- amorphous SiO2 with 4.1 OH per nm², reaction O-H* + Hf(MeCp)2Me2 → O-Hf(MeCp)2Me* + CH4 (Hf(MeCp)2Me2 = dimethylbis(methylcyclopentadienyl)hafnium), 1.45 nm² cell: r2SCAN+rVV10 (remark: one patch of a glass that a learned potential made; the slab has a lower form) H–C separation at the saddle point for the bond that forms 1.43 Å, Hf–O separation at the saddle point for the bond that forms 2.92 Å, d_TS(O–H) of the bond cleaved in the reaction 1.16 Å, d_TS(Hf–C) of the bond cleaved in the reaction 2.45 Å, lower bound on the saddle-point imaginary frequency 692 cm^-1, zero-point energy correction to the transition-state energy relative to the separated reactants -0.02 eV